MnNiP(010) in Pnma (5.2 Å film) was studied in LDA, where its surface energy γ equals 2.42 J/m².
Within PBE, PdAuSn2(11-20) in P-3m1 (4.2 Å film) (remark: doubtful: it includes the strain energy of another functional's geometry) is found to have a surface energy γ of 0.72 J/m².
Within PBE, NbWSi4(100) in C2/m (4.0 Å film) (remark: doubtful: it includes the strain energy of another functional's geometry) is found to have a surface energy γ of 2.14 J/m².
The (0001) surface of Sc2O3 in R-3c (7.2 Å film) was studied in r²SCAN, where its surface energy γ equals 1.40 J/m².
Within PET-MAD-S 1.6 (machine-learned potential), the (100) surface of PtCuAl4 in I422 (6.1 Å film) is found to have a surface energy γ of 1.55 J/m².
bcc W(111) (6.4 Å film) was studied in MACE-MPA-0 (machine-learned potential), where its surface energy γ equals 3.99 J/m². In experiments on W (Im-3m), the mean surface energy is 2.8 J/m² (solid-vapor surface).
Within MACE-MPA-0+D3(BJ) (machine-learned potential), the (11-20) surface of wurtzite MgTe in P63mc (11.4 Å film) is found to have a surface energy γ of 0.46 J/m².
Within BLYP, ordered NaCl0.6Br0.4(100) in C2/m (4.5 Å film) (remark: doubtful: it includes the strain energy of another functional's geometry) is found to have a surface energy γ of 0.14 J/m².
Within PBEsol, the (10-10) surface of NiCdSn2 in P-3m1 (7.3 Å film) is found to have a surface energy γ of 0.87 J/m².
RhPtO4(010) in Cmmm (6.4 Å film) was studied in SevenNet-0 (machine-learned potential), where its surface energy γ equals 0.77 J/m².
α-Fe(111) (6.4 Å film) was studied in PET-OMat-S (machine-learned potential), where its surface energy γ equals 2.78 J/m². In the lab, Fe (δ, Im-3m) shows a mean surface energy of 2.22 J/m² (high temperature, near melting point).
Within r²SCAN, NaCl-type ThS(110) (8.0 Å film) is found to have a surface energy γ of 1.36 J/m².
Within PBE, the (010) surface of Ta2O5 in Cmmm (19.7 Å film) is found to have a surface energy γ of 0.61 J/m².
Within PBEsol, cubic BaCl2(111) (12.5 Å film) is found to have a surface energy γ of 0.20 J/m².
CsCl-type YCu(110) (12.1 Å film) was studied in r²SCAN, where its surface energy γ equals 1.20 J/m².
The (11-20) surface of α-Ti in P63/mmc (5.9 Å film) was studied in PET-OMat-S (machine-learned potential), where its surface energy γ equals 1.83 J/m². When Ti (P63/mmc) is measured, the mean surface energy is 1.7 J/m².
rock-salt PbSe(110) (19.2 Å film) was studied in PET-MAD-S 1.6 (machine-learned potential), where its surface energy γ equals 0.39 J/m².
Within PBE+D3, the (100) surface of CuGaS2 in Pmn21 (3.8 Å film) (remark: doubtful: it includes the strain energy of another functional's geometry) is found to have a surface energy γ of 0.49 J/m².
VTaC2(10-10) in R-3m (3.6 Å film) was studied in PBE, where its surface energy γ equals 2.69 J/m².
GaAl3N3P(11-20) in P3m1 (8.2 Å film) was studied in PBE, where its surface energy γ equals 0.79 J/m².
RuIrGaAl(110) in P4mm (4.2 Å film) was studied in PBEsol, where its surface energy γ equals 2.32 J/m².
PbSnS2(110) in Pmc2_1 (11.9 Å film) was studied in PBE, where its surface energy γ equals 0.15 J/m².
NiAl(10-10) in R-3m (3.9 Å film) was studied in r²SCAN (remark: doubtful: it includes the strain energy of another functional's geometry), where its surface energy γ equals 1.76 J/m².
Within PBEsol+D3(BJ), the (11-20) surface of Ga2AlSb3 in P3m1 (8.6 Å film) (remark: doubtful: it includes the strain energy of another functional's geometry) is found to have a surface energy γ of 0.85 J/m².
anatase TiO2(110) (4.0 Å film) was studied in PET-MAD-S 1.6 (machine-learned potential), where its surface energy γ equals 1.76 J/m². In the lab, TiO2 (anatase, I41/amd) shows a mean surface energy of 0.7 J/m².
Within LDA, ordered Hf0.5Ti0.5Si(010) in Pmc2_1 (10.3 Å film) (remark: doubtful: it includes the strain energy of another functional's geometry) is found to have a surface energy γ of 2.89 J/m².
ordered Ge0.5Si0.5O2(110) in I4_1md (8.6 Å film) was studied in LDA (remark: doubtful: it includes the strain energy of another functional's geometry), where its surface energy γ equals 1.43 J/m².
Cs2TeCl6(111) in Fm-3m (5.8 Å film) was studied in PBE (remark: doubtful: it includes the strain energy of another functional's geometry), where its surface energy γ equals 0.01 J/m².
Within PBEsol, TiNiGe2(100) in Pmn2_1 (9.7 Å film) is found to have a surface energy γ of 1.29 J/m².
Within MACE-MPA-0 (machine-learned potential), PdNiBi2(11-20) in P-3m1 (6.3 Å film) is found to have a surface energy γ of 0.71 J/m².
The (010) surface of RuCuBC in Amm2 (3.5 Å film) was studied in rev-vdW-DF2 (remark: doubtful: it includes the strain energy of another functional's geometry), where its surface energy γ equals 1.97 J/m².
Within PET-OMat-S (machine-learned potential), PtPdSi2(100) in Pmn2_1 (7.1 Å film) is found to have a surface energy γ of 1.31 J/m².